Relaxed structures from a DFT study of Al(CH3CH(CH2)CH3)3 adsorbed on Al/Ni-terminated NiAl(110) precovered with 1.8 (Cp) per nm²

They can include metastable forms and reference structures, such as a clean host or a free molecule. Learned potentials proposed many of the starting structures, and made any amorphous part.

A slab (Al57C27H42Ni56), relaxed in rev-vdW-DF2 with the first 56 atoms held:
182
Lattice="14.112 0 0 -4.704 11.6418 0 0 0 27.5" pbc="T T F"
Ni 0 0 6
Ni 7.056 0 6
Al 4.704 0.832 6
Al 11.76 0.832 6
Ni 2.352 1.663 6
Ni 9.408 1.663 6
Al 0 2.495 6
Al 7.056 2.495 6
Ni 4.704 3.326 6
Ni 11.76 3.326 6
Al 2.352 4.158 6
Al 9.408 4.158 6
Ni 0 4.989 6
Ni 7.056 4.989 6
Al -2.352 5.821 6
Al 4.704 5.821 6
Ni 2.352 6.652 6
Ni 9.408 6.652 6
Al 0 7.484 6
Al 7.056 7.484 6
Ni -2.352 8.316 6
Ni 4.704 8.316 6
Al 2.352 9.147 6
Al 9.408 9.147 6
Ni 0 9.979 6
Ni 7.056 9.979 6
Al -2.352 10.81 6
Al 4.704 10.81 6
Ni 3.528 0 8.037
Ni 10.584 0 8.037
Al 1.176 0.832 8.037
Al 8.232 0.832 8.037
Ni 5.88 1.663 8.037
Ni 12.936 1.663 8.037
Al 3.528 2.495 8.037
Al 10.584 2.495 8.037
Ni 1.176 3.326 8.037
Ni 8.232 3.326 8.037
Al -1.176 4.158 8.037
Al 5.88 4.158 8.037
Ni 3.528 4.989 8.037
Ni 10.584 4.989 8.037
Al 1.176 5.821 8.037
Al 8.232 5.821 8.037
Ni -1.176 6.652 8.037
Ni 5.88 6.652 8.037
Al 3.528 7.484 8.037
Al 10.584 7.484 8.037
Ni 1.176 8.316 8.037
Ni 8.232 8.316 8.037
Al -1.176 9.147 8.037
Al 5.88 9.147 8.037
Ni -3.528 9.979 8.037
Ni 3.528 9.979 8.037
Al 1.176 10.81 8.037
Al 8.232 10.81 8.037
Al 4.689 0.845 10.001
Al 7.047 2.495 10.034
Ni 4.694 3.343 9.982
Al 4.704 5.834 10.022
Ni 2.359 6.678 10.027
Al 0.006 7.518 10.039
Ni 4.677 8.315 10.027
Al 2.335 9.149 10.044
Ni 0.019 10.009 10.049
Ni 7.044 9.99 10.05
Al 4.663 10.798 10.023
Ni 0.029 0.029 10.141
Al 11.773 0.864 10.075
Ni 2.329 1.692 10.102
Ni 9.396 1.677 10.091
Al 0.008 2.522 10.132
Ni 11.742 3.322 10.141
Al 2.349 4.179 10.052
Al 9.389 4.151 10.136
Ni 0.005 5.006 10.07
Ni 7.061 4.996 10.072
Al 11.733 5.825 10.08
Ni 9.404 6.642 10.084
Al 7.062 7.527 10.091
Ni -2.357 8.337 10.053
Al 9.387 9.15 10.094
Al -2.355 10.805 10.081
Ni 2.296 11.608 10.052
Ni 3.635 0.028 11.939
Ni 5.831 1.619 11.912
Ni 5.808 11.596 11.916
Al 8.181 0.747 12.048
Ni 3.546 5.061 11.954
Ni -1.128 6.715 11.962
Ni 5.828 6.653 11.964
Ni 1.198 8.389 12.007
Ni 3.432 9.931 12.03
Al 8.149 10.89 12.049
Al 3.602 2.526 12.101
Ni 8.05 3.215 12.1
Ni 1.312 3.466 12.115
Al 5.796 4.169 12.099
Al -1.209 4.264 12.085
Al 1.189 5.931 12.106
Al 8.153 5.929 12.088
Al 10.652 7.501 12.11
Al -1.125 9.18 12.137
Al 5.776 9.15 12.103
Ni -3.515 9.916 12.073
Al 1.283 0.793 12.175
Ni 12.906 1.757 12.163
Al 10.546 2.417 12.178
Ni 10.483 5.084 12.172
Al 3.525 7.494 12.168
Ni 8.15 8.438 12.216
Al 1.174 10.851 12.669
C -0.799 2.961 13.99
C 0.494 3.681 14.036
C 8.049 4.023 14.031
C 9.118 5.034 13.974
C 8.828 9.739 13.955
C -0.518 1.545 14.114
C 1.531 2.708 14.127
C 8.675 2.748 14.135
C 10.383 4.362 14.136
C 0.945 1.361 14.191
C 10.129 2.917 14.219
C -3.832 9.62 14.2
H 8.345 10.707 14.171
H -3.178 10.481 14.327
H 7.056 4.255 14.424
H 0.571 4.689 14.447
H 8.978 6.034 14.385
Al 3.002 9.635 14.439
H -0.877 11.591 14.429
H 8.167 1.859 14.51
H 2.524 2.934 14.52
H 12.446 3.374 14.498
H 6.36 0.657 14.632
H 11.22 4.862 14.624
H 2.959 6.302 14.614
C 8.206 8.58 14.565
H 12.901 0.898 14.655
H 7.138 8.478 14.749
H 5.431 10.103 14.797
C 1.24 11.282 14.773
H 1.364 0.642 14.902
H 10.712 2.254 14.865
H 4.623 11.637 14.852
C 10.461 8.446 14.998
H 5.048 7.522 15.133
H 1.259 7.941 15.311
C 9.217 7.873 15.263
H -0.629 9.264 15.272
C 4.568 10.613 15.275
C -0.207 11.403 15.3
H -2.695 8.105 15.391
C 3.05 6.775 15.617
C 2.316 8.125 15.575
H 1.82 10.896 15.64
H 4.637 1.897 15.719
H 5.043 5.928 15.912
C 4.546 6.913 15.904
H 9.041 7.048 15.953
C -0.667 10.113 15.974
C 4.364 0.963 16.24
H 1.327 5.7 16.432
H -1.697 10.207 16.35
H 3.332 1.069 16.615
H 2.87 4.813 16.587
C 2.406 5.814 16.624
H 2.299 8.541 16.607
H 6.99 10.57 16.605
H 11.04 0.584 16.713
H -0.016 9.863 16.828
C 4.812 10.67 16.791
H 4.717 7.388 16.884
H 5.031 0.858 17.111
H 8.43 0.896 17.092
C 6.224 11.194 17.091
H 4.749 9.643 17.197
H 2.762 11.087 17.459
C 3.771 11.522 17.523
H 2.518 6.199 17.651
H 6.435 11.211 18.173
H 4.018 11.623 18.591
